First-principles data

Sc3HfN (R-3m) by DFT (r2SCAN) -> formation energy -0.86 eV per atom